Computed values

When TiGe3N5 [R-3m, No. 166] is calculated with r2SCAN, the density is 5.20 g/cm³, the energy above competing phases is 108 meV/atom and the cohesive energy is 4.93 eV/atom. When CuCo2Ti8C8 [Cmme, No. 67] is calculated with r2SCAN, the bulk modulus is 229 GPa. When Zr4Ca3As3 [Im-3m, No. 229] is calculated with r2SCAN, the volume is 25 Å³/atom. When Nd2NI3 [P-1, No. 2] is calculated with vdW-DF-cx, the formation energy is -1.5 eV/atom. When In2ZnTe4 [I-4, No. 82] is calculated with r2SCAN+rVV10, the formation energy is -0.5 eV/atom. When Mn3B2N [Cmmm, No. 65] is calculated with r2SCAN, the largest atomic moment is 3.13 μB, the magnetisation is 0.00 T, the size of the spin polarisation at Fermi level is 0.00 % and the lead of parallel spins over the best other order is -92 meV per magnetic atom. When TiMn2Ge [Fm-3m, No. 225] (double counting: fixed, bands: pbesol, kelvin: 600) is calculated with PBEsol+DMFT at 600 K with a fixed double counting, paramagnetic, the paramagnet's gap by DMFT is 0.0 eV, the mass enhancement by DMFT is 2.51, the electronic heat capacity coefficient γ by DMFT, per formula unit is 33.2 mJ/(mol K²), the lasting local moment by DMFT is 1.28 μB and the instantaneous local moment by DMFT is 2.34 μB. We ran r2SCAN+rVV10 on Ta3TiN6 [P2_1/c, No. 14] and found that its density is 10.50 g/cm³, its energy above competing phases is 37 meV/atom, its cohesive energy is 7.29 eV/atom and its states at Fermi level is 0.14 per eV per atom. We ran r2SCAN on the (11-20) GaHgAsPo surface [P3m1, No. 156] and found that its surface energy is 0.1 J/m2. We ran r2SCAN on the (001) surface of LuCr2Zn4 [I4/mmm] and found that its surface energy is 1.7 J/m2. We ran r2SCAN on MoZr2CuN4 [P1, No. 1] and found that its volume is 12 Å³/atom. We ran PBEsol on Mn4W2TaB4 [I4/mmm, No. 139] (remark: the magnetic order is undecided) and found that its net magnetic moment is 0.0 μB/atom.